| compound | space group | case | theory | remark | result |
|---|---|---|---|---|---|
| Ba2Nb5O9 | P4/mmm | K substituting for Ba, 1 in 4 | PBEsol | - | DOS near E$_{F}$ (about ±0.4 eV) 0.220 states/eV per atom |
| K2MnHgCl6 | P-1 | (110) surface, 3.6 Å film | PET-OMat-S (machine-learned potential) | not the ground state | surface formation energy 0.10 J/m² |
| Hf2ZrIr9 | P4/mmm | Ta substituting for Hf, 1 in 4 | SOGGA | - | DOS near E$_{F}$ (about ±0.4 eV) 0.654 states/eV per atom |
| BaTiV$_{2}$O$_{8}$ | P-3m1 | - | vdW-DF3-opt1 | doubtful | harmonic mean of the directional hole effective masses 2.201 m_0 |
| TaMo$_{4}$Si$_{3}$ | C2/c | neutral silicon-site vacancy (next to 8 Mo and 2 Ta), 32-atom supercell, referenced to the pure elements | HSE06 | doubtful: it includes the strain energy of another functional's geometry | defect formation energy 3.36 eV |
| VTeSe$_{4}$ | P-1 | 2D form, 2 monolayers | rVV10 | - | work function 5.12 eV |
| ErAg2In | Fm-3m | - | r2SCAN | - | E$_{f}$ -0.40 eV atom⁻¹ |
| TaRhAl$_{2}$ | P4/mmm | - | PET-MAD-S 1.6 (machine-learned potential) | without LO-TO splitting | highest optical phonon frequency at Γ 354 cm-1 |
| Pt$_{4}$PdCu$_{7}$ | P-3m1 | - | LDA | - | DOS near E$_{F}$ (about ±0.4 eV) 0.412 states/eV per atom |
| YbAuIn(10-10) | P-62m | film 20.2 angstroms in thickness | r2SCAN | - | work function 3.32 eV |
| TiS$_{2}$I$_{2}$ | P-1 | - | HLE17 | - | calculated E$_{g}$ 0.88 eV |
| Rb$_{2}$NiSb$_{2}$ | - | (100) thin film, thickness ≈ 7 Å, indices referred to the ordered cell, As substituted for the outermost Sb | HSE12 | - | calculated E$_{g}$ 1.68 eV |
| Nb4AlC2As | P-6m2 | neutral Al-on-As antisite, 32-atom cell, from the pure elements | PBEsol | - | defect formation energy 1.12 eV |
| TaVCrC$_{2}$(11-20) | R3m | film 4.5 angstroms in thickness | r2SCAN | - | surface formation energy 3.21 J/m² |
| 3R-indium monoselenide | - | arsenic dopant on a selenium site (site 1 of 2), on 1 of 14 sublattice sites | r2SCAN+D3(BJ) | - | a 4.050 Å; lattice constant c 24.80 Å; average of the 3 shortest interatomic distances from the doping site 2.595 Å; change in average atomic volume -0.590 % |
| Ba4PdZn3 | Pmm2 | neutral Zn vacancy (site 1 of 3), 32-atom cell | PBEsol | - | DOS near E$_{F}$ (about ±0.4 eV) 0.883 states/eV per atom |
| Ni2CuZn5 | I4/mmm | Pd substituting for Cu, 1 in 4 | PBEsol | - | energy of substitution -0.73 eV |
| HfTaGe | Pnma | - | r2SCAN | - | DOS near E$_{F}$ (about ±0.4 eV) 0.444 states/eV per atom |
| InGa6P7 | R3m | neutral Ga vacancy (site 5 of 6), 42-atom cell | r2SCAN+D4 | doubtful: the moment doesn't fit the electron count, so bands are partly filled on this k-mesh | total spin moment m$_{s}$ of the cell 2.111 μ_B; largest on-site spin moment 0.325 μ_B |
| CdSnAsP | I2$_{1}$2$_{1}$2$_{1}$ | - | MS-PBEl | - | DOS near E$_{F}$ (about ±0.4 eV) 0.075 states/eV per atom; formation energy referenced to the P-4m2 phases of CdSnAs$_{2}$ and CdSnP$_{2}$ 2.572 meV per atom |
| copper niobate(100) | P-1 | film 14.6 angstroms in thickness | r2SCAN | not the ground state | ionization energy 6.22 eV |
| BaNCOI | Pnma | phosphorus dopant on a carbon site, on 1 of 8 sublattice sites | DD-RSH-CAM | - | calculated energy separation between the highest filled and lowest empty states 3.176 eV; total spin moment m$_{s}$ of the cell 1 μ_B; largest on-site spin moment 0.256 μ_B |
| Mo$_{4}$Ni$_{3}$ | Cmmm | iron dopant on a molybdenum site (15-fold site), on 1 of 16 sublattice sites | PET-OMat-S (machine-learned potential) | - | energy of substitution 0.46 eV |
| Ti3TaW4 | Cmm2 | (100) surface, 4.7 Å film | HISS | - | DOS near E$_{F}$ (about ±0.2 eV) 0.517 states/eV per atom |
| PdAu$_{6}$Cu | P4/mmm | neutral gold-site vacancy (next to 8 Au and 4 Pd), 32-atom supercell, referenced to the pure elements | OFR2 | doubtful: it includes the strain energy of another functional's geometry | defect formation energy 1.07 eV |
| Pt$_{2}$CuAl$_{3}$ | P-4m2 | - | r2SCAN | - | a 4.133 Å; lattice constant c 5.887 Å |
| FeNi$_{5}$Ga$_{2}$(100) | I4/mmm | film 5.5 angstroms in thickness | PBEsol | - | DOS near E$_{F}$ (about ±0.2 eV) 0.861 states/eV per atom; spin polarization near E$_{F}$ -48.40 %; largest on-site spin moment 3.067 μ_B |
| ScFeIrRh(110) | F-43m | film 4.4 angstroms in thickness | PBEsol | - | surface formation energy 1.73 J/m² |
| Zr$_{2}$Ni$_{12}$Si$_{7}$ | P-3 | zinc dopant on a silicon site (6-fold site), on 1 of 14 sublattice sites | r2SCAN+rVV10 | - | energy of substitution 0.79 eV |
| full-Heusler MnCo$_{2}$Ge | - | tantalum dopant on a germanium site, 25% Ta doping | PBEsol+DMFT | - | largest paramagnetic-state d-shell local moment at long times 3.546 μ_B; largest instantaneous d-shell magnetic moment 3.690 μ_B |
| CoPt2Ni | P4/mmm | (110) surface, 5.7 Å film | PBEsol | - | DOS near E$_{F}$ (about ±0.2 eV) 1.494 states/eV per atom; spin polarization near E$_{F}$ -42.73 %; largest on-site spin moment 2.002 μ_B |
| Y$_{3}$ScO$_{6}$ | R-3 | strontium dopant on a scandium site (site 2 of 2), on 1 of 4 sublattice sites | HSE06 | - | calculated max. energy gap near E$_{F}$ 5.811 eV; calculated energy separation between the highest filled and lowest empty states 0.000 eV; total spin moment m$_{s}$ of the cell 1 μ_B; largest on-site spin moment 0.070 μ_B |